1. Fr2NaHgF6 (space group Fm-3m, no. 225): r2SCAN meta-GGA absorption of a small sphere in water (400 to 700 nm) 14 μm²/μm³, absorption of a small sphere in water (700 to 1350 nm) 1.5 μm²/μm³
2. Y3Mg3Rh2Al (space group P-62m, no. 189): r2SCAN meta-GGA absorption of a small sphere in water (400 to 700 nm) 16 μm²/μm³, absorption of a small sphere in water (700 to 1350 nm) 5.1 μm²/μm³
3. TaNbSe3 (space group P21/m): r2SCAN meta-GGA absorption of a small sphere in water (400 to 700 nm) 11 μm²/μm³, absorption of a small sphere in water (700 to 1350 nm) 6.1 μm²/μm³
4. YNi2Al (space group P63/mmc): r2SCAN meta-GGA absorption of a small sphere in water (400 to 700 nm) 23 μm²/μm³, absorption of a small sphere in water (700 to 1350 nm) 6.4 μm²/μm³
5. Y4GaC2S (space group P-6m2, no. 187): r2SCAN meta-GGA absorption of a small sphere in water (400 to 700 nm) 21 μm²/μm³, absorption of a small sphere in water (700 to 1350 nm) 6.1 μm²/μm³
6. V3W13 (space group Amm2, no. 38): r2SCAN meta-GGA absorption of a small sphere in water (400 to 700 nm) 11 μm²/μm³, absorption of a small sphere in water (700 to 1350 nm) 4.2 μm²/μm³
7. Y8NiSn2 (space group C2/m): r2SCAN meta-GGA absorption of a small sphere in water (400 to 700 nm) 19 μm²/μm³, absorption of a small sphere in water (700 to 1350 nm) 6.1 μm²/μm³
8. Sr2InGe (space group P2_1/m, no. 11): r2SCAN meta-GGA absorption of a small sphere in water (400 to 700 nm) 15 μm²/μm³, absorption of a small sphere in water (700 to 1350 nm) 5.3 μm²/μm³
9. Mg4Ir2InSi (space group P-6m2, no. 187): r2SCAN meta-GGA absorption of a small sphere in water (400 to 700 nm) 20 μm²/μm³, absorption of a small sphere in water (700 to 1350 nm) 6.6 μm²/μm³
10. Mg2CuZn (space group P4/mmm): r2SCAN meta-GGA absorption of a small sphere in water (400 to 700 nm) 7.0 μm²/μm³, absorption of a small sphere in water (700 to 1350 nm) 1.9 μm²/μm³
11. HoNiAl4 (space group Cmcm, no. 63): r2SCAN meta-GGA absorption of a small sphere in water (400 to 700 nm) 12 μm²/μm³, absorption of a small sphere in water (700 to 1350 nm) 4.6 μm²/μm³
12. Ca2CuSn6 (space group Amm2, no. 38): r2SCAN meta-GGA absorption of a small sphere in water (400 to 700 nm) 17 μm²/μm³, absorption of a small sphere in water (700 to 1350 nm) 3.4 μm²/μm³
13. TiNbPdAl (space group P4mm, no. 99): r2SCAN meta-GGA absorption of a small sphere in water (400 to 700 nm) 14 μm²/μm³, absorption of a small sphere in water (700 to 1350 nm) 4.0 μm²/μm³
14. La2Pd3Ga5 (space group Ibam, no. 72): r2SCAN meta-GGA absorption of a small sphere in water (400 to 700 nm) 20 μm²/μm³, absorption of a small sphere in water (700 to 1350 nm) 5.6 μm²/μm³
15. Th4Si3S (space group I4/mmm, no. 139): r2SCAN meta-GGA absorption of a small sphere in water (400 to 700 nm) 14 μm²/μm³, absorption of a small sphere in water (700 to 1350 nm) 7.2 μm²/μm³
16. Hf6SnBi (space group Pm-3, no. 200): r2SCAN meta-GGA absorption of a small sphere in water (400 to 700 nm) 15 μm²/μm³, absorption of a small sphere in water (700 to 1350 nm) 5.7 μm²/μm³
17. Sc3Mg4Au4 (space group Immm): r2SCAN meta-GGA absorption of a small sphere in water (400 to 700 nm) 25 μm²/μm³, absorption of a small sphere in water (700 to 1350 nm) 4.6 μm²/μm³
18. TaNb2W (space group P4/mmm): r2SCAN meta-GGA absorption of a small sphere in water (400 to 700 nm) 12 μm²/μm³, absorption of a small sphere in water (700 to 1350 nm) 5.3 μm²/μm³
19. HfPt7Ge2 (space group I4/mmm, no. 139): r2SCAN meta-GGA absorption of a small sphere in water (400 to 700 nm) 9.6 μm²/μm³, absorption of a small sphere in water (700 to 1350 nm) 4.7 μm²/μm³
20. TiTa4W5 (space group P4/mmm, no. 123): r2SCAN meta-GGA absorption of a small sphere in water (400 to 700 nm) 14 μm²/μm³, absorption of a small sphere in water (700 to 1350 nm) 4.8 μm²/μm³
21. La4Ga2C (space group I4/mmm, no. 139): r2SCAN meta-GGA absorption of a small sphere in water (400 to 700 nm) 17 μm²/μm³, absorption of a small sphere in water (700 to 1350 nm) 3.8 μm²/μm³
22. La2Pt4AlSi3 (space group P-4m2, no. 115): r2SCAN meta-GGA absorption of a small sphere in water (400 to 700 nm) 22 μm²/μm³, absorption of a small sphere in water (700 to 1350 nm) 7.2 μm²/μm³
23. LaCu9Al2 (space group I4_1/amd, no. 141): r2SCAN meta-GGA absorption of a small sphere in water (400 to 700 nm) 23 μm²/μm³, absorption of a small sphere in water (700 to 1350 nm) 2.8 μm²/μm³
24. EuAg2Al3 (space group P6/mmm, no. 191): r2SCAN meta-GGA absorption of a small sphere in water (400 to 700 nm) 15 μm²/μm³, absorption of a small sphere in water (700 to 1350 nm) 5.4 μm²/μm³